First-principles data

According to transition-state theory on r2SCAN+rVV10, one triplet O2 molecule in amorphous SiO2 (low density) (remark: not checked against measurements; the glass is a bond-switching model; the search can miss sites where the gas takes an electron or reacts; uncertain by an order of magnitude or more; a real film may be far more permeable; in some cells the top is approximate, as no saddle converged, or what the saddle joins is unconfirmed) has a decadic logarithm of the gas permeability coefficient in mol/(m s Pa), low-concentration limit, 25 °C, median of 5 model cells of -10.8, a decadic logarithm of the gas permeability coefficient in mol/(m s Pa), low-concentration limit, 200 °C, median of 5 model cells of -11.5, a decadic logarithm of the gas permeability coefficient in mol/(m s Pa), low-concentration limit, 400 °C, median of 5 model cells of -11.9 and a decadic logarithm of the gas permeability coefficient in mol/(m s Pa), low-concentration limit, 900 °C, median of 5 model cells of -12.1.